[ωB97M-V//r2SCAN+rVV10] a-SiO2 with an OH site density of 4.1 sites/nm², reaction Mo(CO)6 → Mo(CO)5* + CO at a full inhibitor layer of butyl(dimethylamino)dimethylsilane (bound by SiMe2(nBu)(NMe2) + H* → SiC6H15* + C2H7N; 2.1 per nm²), 1.45 nm² cell (remark: not checked against measurements; one patch of a glass that a learned potential made; the slab has a lower form): ΔE_TS (vs. separated reactants) = 1.00 eV, energy barrier with respect to the adsorbed state = 1.48 eV, increase in TS energy caused by the inhibitor, relative to the uninhibited surface, each at its best site = 0.78 eV, adsorbed-product state energy with respect to the isolated reactants = 0.68 eV, overall energy change of reaction from isolated reactants to isolated products = 0.69 eV
[r2SCAN+rVV10] a-Al2O3 with an OH site density of 7.2 sites/nm², reaction Ru(tmm)(CO)3 → Ru(tmm)(CO)2* + CO (Ru(tmm)(CO)3 = tricarbonyl(trimethylenemethane)ruthenium) at a full inhibitor layer of (dimethylamino)trimethylsilane (bound by SiMe3(NMe2) + H* → SiC3H9* + C2H7N; 2.7 per nm²), less one molecule per cell,, 1.11 nm² cell (remark: not checked against measurements; one patch of a glass that a learned potential made; the slab has a lower form): ΔE_TS (vs. separated reactants) = 0.97 eV, energy barrier with respect to the adsorbed state = 1.71 eV, increase in TS energy caused by the inhibitor, relative to the uninhibited surface, each at its best site = 0.18 eV, adsorbed-product state energy with respect to the isolated reactants = 0.91 eV, overall energy change of reaction from isolated reactants to isolated products = 1.01 eV